Calculated properties

hybrid DFT (HSE06) predicts that a La-on-Sr substitution (LaSr) in O$_{3}$Sr$_{2}$Zn (No. 62) (Wyckoff 4c, x = 0.09, y = 0.25, z = 0.22) has a (+1/0) thermodynamic transition level above the valence band edge of 4.27 eV and a (+1/0) thermodynamic transition level below the conduction band edge of 0.03 eV. PBE0 gives the C-Hf pair (CO–HfGa) in beta-Ga$_{2}$O$_{3}$ a (+1/-1) thermodynamic transition level above the valence band edge of 3.61 eV.